DFT results

Formula, Space group, Method, Density ρ [g/cc], E_hull (compound itself excluded from the hull) [meV atom⁻¹]
MoCdNaF6, "P321, trigonal", r2SCAN+U, 4.45, 8